Task: estimate the VASP (r²SCAN) result for strained GaAs:Si with N_Si = 1×10¹³ cm⁻³ and ε = +0.44% (remark: the next with an even envelope).
Answer: energy splitting to the next level 17.6 meV

Task: estimate the VASP (PBEsol) result for Ga-doped Si (3×10¹³ cm⁻³) under +0.32% strain (remark: the next with an even envelope).
Answer: energy splitting to the next level 21.4 meV

Task: estimate the VASP (r²SCAN) result for GaP with 4×10¹⁴ cm⁻³ Mg at +0.43% strain (remark: the next with an even envelope).
Answer: energy splitting to the next level 24.8 meV

Q: What does VASP (r²SCAN) give for GaAs (dopant: Zn, dopant density: 1.1×10¹⁵/cm³, applied strain: +0.27%) (remark: the next with an even envelope)?
A: The energy splitting to the next level is 11.0 meV.

Q: What does VASP (r²SCAN) give for InP (dopant: Cd, dopant density: 1.1×10¹⁵/cm³, applied strain: +0.6%) (remark: the next with an even envelope)?
A: The energy splitting to the next level is 28.2 meV.

Task: estimate the VASP (r²SCAN) result for +0.32% strained GaP with Zn at a concentration of 1×10¹⁷ cm⁻³ (remark: the next with an even envelope).
Answer: energy splitting to the next level 18.1 meV